Computed values

Crystal; Space group; System; Theory; Remark; Result
rhombohedral Ir-Rh-Ni-Al compound IrRhNi2Al4; R-3m, #166; (11-20)-oriented surface, 8.3 Å thick film; r2SCAN meta-GGA; -; theoretical band gap 0.00 eV
AuCu3-type UAl3; -; (111)-oriented surface, 4.9 Å thick film; PBEsol+SOC; not the ground state; net magnetic moment μ 0.57 μ_B/atom
Ni2B; Fm-3m; neutral B vacancy, 24-atom cell; r2SCAN meta-GGA; -; "average outward displacement of the defect's nearest neighbors 0.019 angstrom; maximum host-atom displacement 0.066 angstrom"
monoclinic In3GaSe2S2; Cm, #8; -; rev-vdW-DF2; -; orientationally averaged effective hole mass (harmonic average) 0.355 m₀
cubic scandium tin oxide Sc3SnO; Pm-3m, #221; -; HSEsol; -; near-Fermi-level density of states (DOS, window half-width ≈ 0.4 eV) 0.785 states/eV per atom
monoclinic W-Ni compound W4Ni3; Cm, #8; (010)-oriented surface, 4.0 Å thick film; DFT (PBEsol); doubtful: the cell's symmetry or starting geometry may have kept it from a lower structure; specific surface energy 2.91 J m-2
tetragonal aluminum phosphide AlP; P4_2/mnm, #136; (001)-oriented surface, 7.8 Å thick film; PBEsol+D3(BJ); -; electron affinity 3.93 eV
hexagonal iron tin germanide Fe3Sn2Ge; P6/mmm, #191; substitutional indium on the germanium site (In_Ge), 1/6 substitution; revTPSS; not the ground state; "near-Fermi-level density of states (DOS, window half-width ≈ 0.4 eV) 0.681 states/eV per atom; spin polarisation near the Fermi level -17.63 %; maximum spin magnetic moment on a single atom 2.236 μ_B"
tetragonal Mg-Zr-Zn compound Mg4ZrZn5; P4/mmm, #123; -; LDA (VWN); -; theoretical band gap 0.00 eV
tetragonal Sc-Rh-Pt compound ScRhPt2; P4/mmm, #123; neutral scandium-site vacancy (V_Sc), 32-atom supercell; r2SCAN+SOC; -; near-Fermi-level density of states (DOS, window half-width ≈ 0.4 eV) 0.821 states/eV per atom
SrCaMnBiO6; Cm; -; HSE06 hybrid DFT; -; theoretical band gap 0.00 eV
orthorhombic barium gold tin sulfide BaAu2SnS4; C222_1, #20; substitutional vanadium on the tin site, 1/4 substitution; vdW-DF2; -; "M_tot per cell 1.015 μ_B; maximum spin magnetic moment on a single atom 0.933 μ_B"
tetragonal francium cadmium phosphide FrCdP; P4/nmm, #129; (101)-oriented surface, 8.0 Å thick film; N12-SX; doubtful: it includes the strain energy of another functional's geometry; specific surface energy 0.37 J m-2
tetragonal Au-Ag compound AuAg4; I4/m, #87; -; WC; -; near-Fermi-level density of states (DOS, window half-width ≈ 0.2 eV) 0.263 states/eV per atom
Rh3In2S2; R-3m; -; r2SCAN meta-GGA; -; V/N 17.8 Å³ per atom
tetragonal Sr-Ag-Al-Sn compound Sr2Ag3AlSn4; P-4m2, #115; neutral aluminum on the tin site (Al_Sn) (site 3 of 3), 30-atom simulation cell, with respect to the elemental phases; HSE06 hybrid DFT; doubtful: it includes the strain energy of another functional's geometry; formation energy 0.43 eV